{"formula": "B2S6Sr3", "sg": "C2/c, #15", "case": "v_S defect, site 8f at 0.07 0.2 0.93", "xc": "r2SCAN with HSE06 band edges", "ε(+2/+1) − E_v [eV]": 1.61, "E_c − ε(+2/+1) [eV]": 1.69, "ε(+1/0) − E_v [eV]": 1.96, "E_c − ε(+1/0) [eV]": 1.34, "ε(0/−1) − E_v [eV]": 3.14, "E_c − ε(0/−1) [eV]": 0.16}
{"formula": "HfO2", "sg": "Pca21", "case": "vacancy of O next to a vacancy of O", "xc": "DFT-r2SCAN", "ε(+4/+2) − E_v [eV]": 2.90, "ε(+2/+1) − E_v [eV]": 2.92, "ε(+1/0) − E_v [eV]": 3.16, "ε(0/−2) − E_v [eV]": 4.36, "ε(−2/−4) − E_v [eV]": 4.59}
{"formula": "Ni0.75Co0.25TiO3", "sg": "R-3, #148", "case": "randomly substituted solid solution", "xc": "r2SCAN+U", "average first-neighbour Ni–O interatomic distance [angstrom]": 2.08, "average first-neighbour Co–O interatomic distance [angstrom]": 2.11}
{"formula": "B25Mg2", "sg": "P-4n2, #118", "case": "B_Mg + Mg_B antisite pair, charge: 0", "xc": "DFT-r2SCAN", "remark": "ends as another defect, in which an exchanged atom lies far from the site that it was given", "energy cost of swapping two nearby atoms [eV]": 3.91}
{"formula": "AuPS4", "sg": "P-1, #2", "case": "v_Au^{0} defect, site 1h at 0.5 0.5 0.5, Au-rich", "xc": "r2SCAN+rVV10", "E_f (unrelaxed) [eV]": 3.20, "Δμ_tot [Bohr magnetons]": 1}
{"formula": "NiCoCr4S8", "sg": "F-43m", "case": "(110) surface, ending in 2 S over 2 Cr and, on the other side, ending in NiCoCr2S4 over 2 S", "xc": "DFT-r2SCAN", "average surface energy [J/m2]": 1.03, "average tensile surface stress (τ_11 + τ_22)/2 [N/m]": 0.3}
{"formula": "anatase (titanium(IV) oxide)", "case": "Nb_Ti–v_Ti center", "xc": "DFT-HSE06", "remark": "the host may rearrange around Nb_Ti–v_Ti(+1); the host may rearrange around Nb_Ti–v_Ti(0)", "metastable ε(+1/0) − E_v [eV]": 2.04, "metastable E_c − ε(+1/0) [eV]": 1.61}
{"formula": "(010) C12H8N4S4Zn surface", "sg": "C2/c, #15", "case": "2 S (out of C2H2S2) termination above 2 C (out of C2H2), 2 N (out of ZnN2), 2 S, Zn (out of ZnN2), 2 H, 2 H (out of C2H2), 2 C, 2 C, 2 N, 2 C, C2H2 (out of C2H2S2) and 2 H", "xc": "r2SCAN+rVV10", "E_surf [J/m2]": 0.2}
{"formula": "(100) Cu2InTm2 surface", "sg": "P4/mbm, #127", "case": "Tm termination above Cu", "xc": "DFT-r2SCAN", "isotropic part of the surface stress tensor (positive for tension) [N/m]": 0.9}
{"formula": "theta-aluminum(III) oxide", "case": "v_Al–v_O center", "xc": "DFT-HSE06", "remark": "another spin is within 0.1 eV", "magnetic moment (q = +2) [Bohr magnetons]": 3}
{"formula": "(110) Mg2Rh3Zn surface", "sg": "Cmmm, #65", "case": "Rh termination above Mg, Rh and Zn and, on the other side, Mg termination above Rh and Zn", "xc": "DFT-r2SCAN", "average surface energy [J/m2]": 1.90, "average tensile surface stress (τ_11 + τ_22)/2 [N/m]": 1.5}
{"formula": "ScSiTe3", "sg": "P-31m, #162", "case": "I_Te defect, in the growth that favours it most", "xc": "r2SCAN+rVV10 with HSE06 band edges", "defect formation energy ΔH_D,q (q = +1, E_F = E_V) [eV]": 0.24, "defect formation energy ΔH_D,q (q = 0, E_F = E_V) [eV]": 1.43}